Computed values

With HSE06 ΔSCF, we obtain for a Si atom (bonded to 3 Si at 2.38 to 2.40 Å; 3.7 Å from the defect's centre; 3.2 Å into the Si from the interface) at a Si vacancy (charge -2; 0.6 Å into the Si from the interface) in a stack of Si4O5N2 on (001)-oriented Si (remark: atoms' shifts narrowly missed their lab check; one small model of the interface; atoms move off their sites; the frozen core made Si's shifts 12% too large in test molecules; not converged with the cell's size) a Si 2p BE shift vs. the same atom without the defect of -1.29 eV. With HSE06 ΔSCF on r2SCAN geometries, we obtain for a vacancy of N in Si2N2O (space group Cmc21) (charge -1, atom: Si with 1 O at 1.65 Å, 2 N at 1.75 to 1.81 Å and 1 Si at 2.46 Å, 1.8 Å from the defect) (remark: such values missed their lab check; the frozen core may make Si's shifts 10 to 20% too large) an E_B(Si 2p) − E_B(Si 2p, perfect crystal) of -2.08 eV. Calculations on an oxygen interstitial complexed with substitutional nitrogen on the carbon site (O(i)–N(C)) in 4H-SiC (4H polytype, charge +1, on the C site with 4 Si at 1.88 to 1.90 Å, atom: Si with 1 O at 1.59 Å, 2 C at 1.82 Å and 1 N at 1.88 Å, 1.6 Å from the defect) with r2SCAN ΔSCF (remark: such values missed their lab check; the frozen core may make Si's shifts 10 to 20% too large) yield a ΔE_B(Si 2p) relative to the same site in the perfect lattice of 1.38 eV, a Si 2p core-level shift with respect to the site-averaged pristine bulk value of 1.40 eV, an initial-state term of ΔE_B(Si 2p) (defective minus perfect crystal, same site) of 1.16 eV and a ΔE_B(Si 2p) due to final-state effects (vs. the same site in the pristine host) of 0.22 eV. Calculations on a Si atom (bonded to 4 O at 1.61 to 1.65 Å; 2.8 Å from the defect's centre; 1.8 Å into the amorphous SiO2 from the interface) at interstitial H (charge -1; 2.3 Å into the amorphous SiO2 from the interface) in a stack of amorphous SiO2 capped with amorphous HfO2 with r2SCAN ΔSCF on HSE06 geometries (remark: atoms' shifts narrowly missed their lab check; one small model of the interface; the frozen core made Si's shifts 12% too large in test molecules) yield a Si 2p BE shift vs. the same atom without the defect of -0.94 eV. Calculations on a Si atom (bonded to 4 O at 1.60 to 1.62 Å; 5.4 Å into the amorphous SiO2 from the interface) in a stack of SiO2 on 4H-SiC(11-20) with r2SCAN ΔSCF on HSE06 geometries (remark: atoms' shifts narrowly missed their lab check; one small model of the interface; the frozen core made Si's shifts 12% too large in test molecules; includes this model's interface dipole) yield a Si 2p binding energy shift relative to the average inside the 4H-SiC of 2.35 eV. Calculations on a Si atom (bonded to 4 O at 1.60 to 1.68 Å; 2.6 Å into the amorphous SiO2 from the SiO2/HfO2 interface nearest the channel's lower face) in a stack of HfO2/SiO2 on (001) Si0.5Ge0.5 coherently strained to silicon with HSE06 ΔSCF (remark: atoms' shifts narrowly missed their lab check; one small model of the interface; the alloy is an ordered stand-in; the frozen core made Si's shifts 12% too large in test molecules; includes this model's interface dipole) yield a Si 2p BE shift (reference: mean peak position inside the Si0.5Ge0.5) of 4.60 eV. With HSE06 ΔSCF, we obtain for a Si atom (bonded to 5 O at 1.65 to 1.81 Å; 1.8 Å from the defect's centre; 3.6 Å into the amorphous SiO2 from the interface) at an O dangling bond (backed by one Si) (charge -1; 4.0 Å into the amorphous SiO2 from the interface) in a stack of SiO2 on Si(001) (remark: atoms' shifts narrowly missed their lab check; one small model of the interface; the frozen core made Si's shifts 12% too large in test molecules) a Si 2p BE shift vs. the same atom without the defect of -1.10 eV. With PBEsol ΔSCF on HSE06 geometries, we obtain for a Si atom (bonded to 3 O at 1.62 to 1.66 Å and 1 Si at 2.50 Å; 1.5 Å from the defect's centre; 2.6 Å into the amorphous SiO2 from the interface) at an O vacancy (charge 0; 3.0 Å into the amorphous SiO2 from the interface) in a stack of amorphous InGaZnO4 capped with amorphous SiO2 (remark: atoms' shifts narrowly missed their lab check; one small model of the interface; the frozen core made Si's shifts 12% too large in test molecules) a Si 2p BE shift vs. the same atom without the defect of -0.68 eV, an initial-state term of ΔE_B(Si 2p) relative to the same atom in the defect-free model of -0.18 eV and a Si 2p chemical shift due to final-state effects, relative to the same atom in the defect-free system of -0.50 eV.